Computed values

PET-OMAD-S (machine-learned potential) predicts that Y4N3 [No. 139] has an atomic volume of 17 A^3/atom.

GGA-PBEsol predicts that ScGeTaO6 [No. 102] has an atomic volume of 11 A^3/atom.

GGA-PBEsol gives Zr6CuGe2 [No. 189] an atomic volume of 19 A^3/atom.

MACE-MPA-0 (machine-learned potential) gives TaNb2Mo4W4 [C2/m] an atomic volume of 16 A^3/atom.

rVV10 gives TaSnS4 [No. 12] an atomic volume of 23 A^3/atom.

r²SCAN gives Cu2HfS3 [No. 12] an atomic volume of 19 A^3/atom.

MACE-MPA-0 (machine-learned potential) predicts that CoAgAl5 [No. 8] has an atomic volume of 15 A^3/atom.

r2SCAN+D3(BJ) predicts that V3W2Al [No. 123] has an atomic volume of 14 A^3/atom.

r2SCAN+rVV10 predicts that ZrNi2Si [No. 194] has an atomic volume of 14 A^3/atom.

MACE-MPA-0 (machine-learned potential) gives ScZr2In3 [No. 65] an atomic volume of 22 A^3/atom.

r2SCAN+D3(BJ) gives NbMo8 [No. 139] an atomic volume of 16 A^3/atom.

PET-OMat-S (machine-learned potential) predicts that ScHfP2 [No. 141] has an atomic volume of 18 A^3/atom.

GGA-PBEsol gives KCl2 [No. 2] an atomic volume of 31 A^3/atom.

GGA-PBEsol gives AuBiOSe [No. 67] an atomic volume of 19 A^3/atom.

GGA-PBEsol predicts that NdY3S6 [P21/m] has an atomic volume of 23 A^3/atom.

r²SCAN gives PdNiGe [No. 129] an atomic volume of 14 A^3/atom.